Compound; Case; Theory; Nearest Cu neighbor distance of the N solute [Å]; Bader charge of the N solute [e]; Voronoi cell volume of the N solute [Å³]
N impurity at a Σ19 [1-10](331) symmetric tilt GB in fcc Cu; most stable solute configuration, Γ = 1/1.11 atoms/nm²; r2SCAN; 2.04; -1.20; 8.4